- BSF in P21/m, Br substituting for S, 1 in 16: N12 (remark: doubtful: it includes the strain energy of another functional's geometry) energy of substitution 2.36 eV
- In4P2AsSb in Cm, Se(As) center (site 2 of 2), on 1 of 6 sublattice sites: LDA (remark: doubtful: it includes the strain energy of another functional's geometry) energy of substitution -0.08 eV
- A15 Nb3Sn, Cr(Nb) center, on 1 of 24 sublattice sites: r2SCAN (remark: doubtful: it includes the strain energy of another functional's geometry) energy of substitution 0.73 eV
- atokite (Pd3Sn), Au(Pd) center, on 1 of 24 sublattice sites: PBEsol energy of substitution 0.22 eV
- PtPd2Te4Se2 in Cm, S(Se) center (next to 3 Pd), on 1 of 6 sublattice sites: r2SCAN energy of substitution 0.16 eV
- AgZn2InTe4 in I-42m, Cd substituting for In, 1 in 4: MACE-MPA-0 (machine-learned potential) energy of substitution 0.11 eV
- InGa3Te3Se in P3m1, S substituting for Se, 1 in 4: r²SCAN+D3(BJ) (remark: doubtful: the reference from which the result counts may be unsound) energy of substitution -0.12 eV
- rock-salt ZnO, Pt(Zn) center, on 1 of 27 sublattice sites: SevenNet-0 (machine-learned potential) energy of substitution 3.47 eV
- Cd3HgZnS5 in P1, Ga(Cd) center (site 1 of 3), on 1 of 9 sublattice sites: vdW-DF-C09 (remark: doubtful: it includes the strain energy of another functional's geometry) energy of substitution 0.61 eV
- HfSe3 in P21/m, Co(Se) center (site 1 of 3), on 1 of 24 sublattice sites: rVV10 (remark: doubtful) energy of substitution 1.12 eV
- MnPd14Cu in P4/mmm, Pt(Pd) center (site 4 of 5), on 1 of 28 sublattice sites: r2SCAN energy of substitution -0.18 eV
- GaAl3B2As6 in P3m1, Si(As) center (site 3 of 6), on 1 of 24 sublattice sites: HSE06 (remark: doubtful: it includes the strain energy of another functional's geometry) energy of substitution 2.37 eV
- In2GeSiO7 in Cm, Pb(In) center, on 1 of 6 sublattice sites: LDA (remark: doubtful: it includes the strain energy of another functional's geometry) energy of substitution 2.25 eV
- CsTi5Se8 in C2/m, Bi substituting for Se (site 3 of 4), 1 in 16: BEEF-vdW (remark: doubtful: it includes the strain energy of another functional's geometry) energy of substitution 2.48 eV
- CaPd12Sn3 in P4/mmm, Sb(Sn) center (site 2 of 2), on 1 of 6 sublattice sites: r2SCAN energy of substitution 0.30 eV
- SbTe in P-3m1, Sc(Sb) center (site 1 of 3), on 1 of 18 sublattice sites: MS-B86bl (remark: doubtful: it includes the strain energy of another functional's geometry) energy of substitution -2.76 eV
- HgZn3Te4 in Pmn21, Ag(Hg) center, on 1 of 4 sublattice sites: LDA (remark: doubtful: it includes the strain energy of another functional's geometry) energy of substitution 0.63 eV
- Ba5Pd2Sn in Fmmm, K(Ba) center (site 3 of 3), on 1 of 20 sublattice sites: MS1 (remark: doubtful: it includes the strain energy of another functional's geometry) energy of substitution 0.60 eV
- In2Ga2AlAs5 in I-4m2, Pb(In) center, on 1 of 6 sublattice sites: PET-MAD-S 1.6 (machine-learned potential) energy of substitution 1.28 eV
- InGa2Al3P6 in P1, B(Ga) center, on 1 of 6 sublattice sites: PBEsol energy of substitution 1.04 eV
- A15 V3Ge in Pm-3n, Re substituting for V, 1 in 24: r²SCAN-L (remark: doubtful: it includes the strain energy of another functional's geometry) energy of substitution -0.33 eV
- Fe3Ge in Fm-3m, Sn(Fe) center (next to 4 Fe and 4 Ge), on 1 of 24 sublattice sites: MACE-MPA-0 (machine-learned potential) energy of substitution 2.42 eV
- Ni2SbTe3 in P-3m1, Mn(Ni) center (next to 6 Te), on 1 of 12 sublattice sites: LDA (remark: doubtful: it includes the strain energy of another functional's geometry) energy of substitution 0.52 eV
- Mg6Pt5Au in P2/m, Sn(Mg) center (next to 2 Au, 4 Mg and 6 Pt), on 1 of 12 sublattice sites: r2SCAN energy of substitution 1.12 eV
- Sb2Se2Te in R-3m, Au(Sb) center, on 1 of 26 sublattice sites: r²SCAN+rVV10 energy of substitution 1.25 eV
- B1 PbSe, Li(Pb) center, on 1 of 16 sublattice sites: PET-MAD-S 1.6 (machine-learned potential) energy of substitution -0.95 eV
- FrRb2Ag3As2 in R-3m, Se(As) center, on 1 of 8 sublattice sites: rVV10 (remark: doubtful) energy of substitution -0.32 eV
- SnInO4 in I-4m2, Ge substituting for Sn, 1 in 5: r2SCAN energy of substitution 0.13 eV
- SnSi7 in Pmm2, Al(Si) center (site 4 of 7), on 1 of 28 sublattice sites: HSE06 (remark: doubtful: it includes the strain energy of another functional's geometry) energy of substitution 0.46 eV
- TiMnCoSn in F-43m, Fe(Mn) center, on 1 of 8 sublattice sites: PBEsol energy of substitution -0.20 eV
- Nb4MoSi3 in C2/c, W(Mo) center, on 1 of 4 sublattice sites: r²SCAN+rVV10 energy of substitution 0.25 eV
- stannite Cu2ZnSnS4, Ag(Zn) center, on 1 of 4 sublattice sites: PBEsol energy of substitution 1.41 eV